DFT results

At the DFT (PBEsol) level, KYIn2Cl6 (space group R3, rhombohedral) (under +1.5% shear between [1-100] and [0001]) shows a hole eff. mass (directional harmonic avg.) of 2.699 m_0, an elastic strain energy of 0.129 meV per atom and a shear component of the stress tensor of 0.089 GPa.
According to vdW-DF-C09, CdI2-type HfS2 (-1% axial strain in the [0001] direction) has a hole eff. mass (directional harmonic avg.) of 0.578 m_0, an elastic strain energy of 0.309 meV per atom and a uniaxial stress (+ tensile, − compressive) of -0.478 GPa.
At the vdW-DF3-opt1 level, ordered Ga0.8Al0.2P0.4As0.6 (space group Imm2, orthorhombic) (biaxially strained by +2.4% in the (010) plane) shows a hole eff. mass (directional harmonic avg.) of 0.114 m_0.
According to mBEEF, CaAu2GeS2Se2 (space group P21212) has a hole eff. mass (directional harmonic avg.) of 0.682 m_0.
At the r2SCAN meta-GGA level, Mg2RuH6 (space group Fm-3m, cubic) (-1% axial strain in the [111] direction) (remark: doubtful: two programs disagree under PBEsol) shows a hole eff. mass (directional harmonic avg.) of 7.049 m_0.
According to DFT (PBEsol), HgMg4Se2Te3 (space group R3m) (+0.8% uniaxial strain along [11-20]) has a hole eff. mass (directional harmonic avg.) of 0.235 m_0, an elastic strain energy of 0.223 meV per atom and a uniaxial stress (+ tensile, − compressive) of 0.296 GPa.
According to rVV10, hcp Ar (space group P63/mmc, hexagonal) (pressure: 4 GPa) has a hole eff. mass (directional harmonic avg.) of 1.642 m_0.
According to SCAN, AgAlSiSe4 (space group I-4, tetragonal) has a hole eff. mass (directional harmonic avg.) of 0.944 m_0.
At the HLE17 level, CaTiCl6 (space group R-3) (remark: doubtful) shows a hole eff. mass (directional harmonic avg.) of 1.629 m_0.
At the DFT (PBEsol) level, K2CeAg2S4 (space group C2/m, monoclinic) (-1.5% axial strain in the [001] direction) (remark: doubtful) shows a hole eff. mass (directional harmonic avg.) of 1.051 m_0.
According to r²SCAN+rVV10, C26H18N4Ni (space group Cmc21, orthorhombic) (pressure: 3 GPa) has a hole eff. mass (directional harmonic avg.) of 2.229 m_0.
At the GLLB-SC level, α-quartz SiO2 (space group P3221, trigonal) (under +3% shear between [0001] and [11-20]) shows a hole eff. mass (directional harmonic avg.) of 3.477 m_0.